* rock salt GdN: PBEsol E<sub>form</sub> -1.76 eV/atom; vs measured: formation enthalpy = -331 kJ/mol (rock salt)
* Sc<sub>2</sub>TeSe (P3m1), (0001) plane strained biaxially by +1.6%, remaining dimensions unchanged: vdW-DF2 (remark: doubtful: the average over energy may be far from the value at the Fermi level itself, and can even change the other way) density of electronic states g(E) within roughly 0.4 eV on either side of the Fermi level 0.625 states/eV per atom
* MoW<sub>2</sub>TaSe<sub>8</sub> (Pmm2), ε<sub>biax</sub> = -1% in the (010) plane: PBE+D3(BJ) E(ε) − E(0) 2.945 meV per atom, mean in-plane stress σ<sub>∥</sub> (positive = tensile) -2.295 GPa
* MoTiCN (P3m1), -1% [1-100] uniaxial strain: r2SCAN density of electronic states g(E) within roughly 0.2 eV on either side of the Fermi level 0.343 states/eV per atom
* AsTe (Fm-3m), ε<sub>biax</sub> = -1% in the (001) plane: rev-vdW-DF2 density of electronic states g(E) within roughly 0.2 eV on either side of the Fermi level 0.555 states/eV per atom, average Fermi velocity 14.48 10⁵ m/s, E(ε) − E(0) 2.719 meV per atom, mean in-plane stress σ<sub>∥</sub> (positive = tensile) -1.623 GPa
* GaLiBr<sub>4</sub> (Cmmm): LDA (VWN) CBM effective mass 0.24 m_e
* Ge<sub>7</sub>Si (Pmm2): HSE06 (remark: doubtful: the step to a band edge, which was taken from another method's bands, may not hold here) computed E<sub>g</sub>^dir 1.130 eV
* Bi<sub>2</sub>Te (P-3m1), ε<sub>biax</sub> = -0.75% in the (0001) plane: SevenNet-l3i5 (machine-learned potential) E(ε) − E(0) 0.602 meV per atom, mean in-plane stress σ<sub>∥</sub> (positive = tensile) -0.361 GPa